Calculated properties

Task: estimate the PBE+D3(BJ) result for a neutral W vacancy (site 3 of 3) in TaW3S8 (Pmm2) (24-atom cell).
Answer: average DOS within approximately ±0.4 eV of the Fermi level 0.539 states/eV per atom

Task: estimate the r2SCAN result for the point defect F_N (next to 3 Ti and 3 Zr) in rhombohedral CN3Ti2Zr2 (#166) (1 out of 12).
Answer: average DOS within approximately ±0.4 eV of the Fermi level 0.325 states/eV per atom

Q: What does r2SCAN give for Bi substituting for Ge in Si3C2Ge (P21) (1 in 4)?
A: The average DOS within approximately ±0.4 eV of the Fermi level is 0.121 states/eV per atom.

Task: estimate the LDA result for the neutral point defect V_O (next to 2 Hf, 1 Nb and 1 Zr) in monoclinic ordered Hf0.5Zr0.5NbO4 (#6) (24-atom host supercell).
Answer: average DOS within approximately ±0.4 eV of the Fermi level 0.421 states/eV per atom

Task: estimate the PBE result for the point defect Si_Ga (site 3 of 3) in monoclinic ordered Ga1.5Al0.5AsBi (#6) (dopant: Si, 16.7%).
Answer: average DOS within approximately ±0.4 eV of the Fermi level 0.184 states/eV per atom

Task: estimate the PBEsol result for In4AsN3 (Pm-3m) (remark: doubtful).
Answer: average DOS within approximately ±0.4 eV of the Fermi level 0.237 states/eV per atom

Task: estimate the LDA result for monoclinic Pt2S2SbSe5Sn2 (#8) (near configuration).
Answer: average DOS within approximately ±0.4 eV of the Fermi level 0.365 states/eV per atom

Q: What does LDA give for C substituting for N (next to 6 Hf) in Hf3ZrN4 (Pm-3m) (25% C) (remark: doubtful)?
A: The average DOS within approximately ±0.4 eV of the Fermi level is 0.262 states/eV per atom.

Q: What does PBE give for the neutral point defect V_N in trigonal AlAsGaN (#156) (36-atom host supercell)?
A: The average DOS within approximately ±0.4 eV of the Fermi level is 0.202 states/eV per atom.

Task: estimate the PBEsol result for the neutral point defect v_V (site 2 of 2) in monoclinic ordered WVS2.5Te1.5 (#8) (24-atom host supercell).
Answer: average DOS within approximately ±0.4 eV of the Fermi level 0.515 states/eV per atom

Task: estimate the PBE result for the neutral point defect O_i in orthorhombic Ag-Cu-Sn compound Ag5CuSn2 (#25) (32-atom host supercell).
Answer: average DOS within approximately ±0.4 eV of the Fermi level 0.267 states/eV per atom

Task: estimate the optB88-vdW result for Hf5NbC6 (C2/m).
Answer: average DOS within approximately ±0.4 eV of the Fermi level 0.184 states/eV per atom